Computed values

PdTe2 [Pnma, orthorhombic], Se incorporated on the Te sublattice (site 2 of 2), sublattice concentration 1/16 by HSE06 → DOS near EF (about ±0.4 eV) 0.359 states/eV per atom
Mo5NbTi [Fmm2, orthorhombic], Cr incorporated on the Mo sublattice (site 4 of 5), 10% Cr-doped by HSE06 → DOS near EF (about ±0.4 eV) 0.620 states/eV per atom
AlFe5V4 [P4/mmm, tetragonal], (101) slab, 11.1-Å-thick slab by PET-OMat-S (machine-learned potential) → specific surface energy 2.8 J/m²
PdTi2N [P63/mmc, hexagonal] by HSE06 → DOS near EF (about ±0.4 eV) 0.568 states/eV per atom
Al2Ni2PtCoMn2 [P-4m2, tetragonal], Mo incorporated on the Mn sublattice, sublattice concentration 1/8 by PBEsol → a-axis lattice constant 3.837 angstrom, cell parameter along the c axis 6.688 angstrom, mean distance between the dopant and its 12 nearest neighbours 2.619 angstrom, change in average atomic volume 0.797 %
TaTi2Si6 [C222, orthorhombic], vanadium incorporated on the Ta sublattice, sublattice concentration 1/4 by PBEsol → DOS near EF (about ±0.4 eV) 0.331 states/eV per atom
MoCsO3 [P21/m, monoclinic], (110) slab, 8.0-Å-thick slab by PBEsol+SOC → electron affinity χ 2.6 eV
ordered CdSe0.875Te0.125 [Pm, monoclinic], neutral antisite Se on the Cd sublattice (site 5 of 6), 32-atom cell, chemical potentials of the pure elements by HSE06 → energy of formation 3.2 eV